DFT results

PET-OMat-S (machine-learned potential) run on HfTi6C7 (R-3m), biaxially strained by -4.5% in the (0001) plane finished: atomic volume = 9.9 Å³/atom
r2SCAN run on BaPb3Al2Bi2O12 (I4mm) finished: atomic volume = 13.3 Å³/atom
RPBE run on ordered Ge0.25Si0.75 (P3m1) finished: atomic volume = 21.7 Å³/atom
MACE-MPA-0 (machine-learned potential) run on ScAl2As3 (P-6m2) finished: atomic volume = 19.1 Å³/atom
PET-OMat-S (machine-learned potential) run on FeCoCuPb (F-43m) finished: atomic volume = 14.8 Å³/atom
MACE-MPA-0 (machine-learned potential) run on Ga2AlNAs2 (Imm2) finished: atomic volume = 18.5 Å³/atom
MACE-MPA-0 (machine-learned potential) run on CrTaS4 (Cmmm), +0.75% [010] uniaxial strain finished: atomic volume = 19.3 Å³/atom
PBEsol run on ScInGa2O6 (R3) finished: atomic volume = 10.8 Å³/atom